First-principles data

a collision-limit estimate on r2SCAN-D4//PBE0-D3(BJ) run on gas-phase reaction [Nb(OMe)5]2 → 2 Nb(OMe)5 (remark: not checked against measurements) finished: upper limit of log10 k∞ (k∞ in s⁻¹) at 200 °C = 7.1, upper limit of log10 k∞ (k∞ in s⁻¹) at 300 °C = 9.6, upper limit of log10 k∞ (k∞ in s⁻¹) at 400 °C = 11.3
a collision-limit estimate on PBE0-D3(BJ) run on gas-phase reaction GeCp2 → GeCp + Cp (remark: not checked against measurements) finished: upper limit of log10 k∞ (k∞ in s⁻¹) at 200 °C = -10.3, upper limit of log10 k∞ (k∞ in s⁻¹) at 300 °C = -5.1, upper limit of log10 k∞ (k∞ in s⁻¹) at 400 °C = -1.4